Computed values

According to r2SCAN+rVV10, the band of the scissor of NH2 bonded to Hf and Si (mixed with the scissor of NH2 bonded to Hf; 4 modes per cell) at the reacting site before the step N-HfCl2(NH2)* + NH3 → N-HfCl(NH2)2* + HCl (earlier: HfCl4 binds at N-H and loses Cl as HCl, then NH3 replaces the grafted group's Cl with NH2, releasing HCl) on β-Si3N4(0001) with NH2 and NH coverages of 6.0 and 6.0 nm⁻² (cell area 1.5 nm²) (remark: such values missed their lab check in r2SCAN+rVV10) has an intensity-weighted average harmonic wavenumber of 1556 cm-1 and a harmonic wavenumber ν̃ of the deuterated analogue (D instead of H) of 1151 cm-1.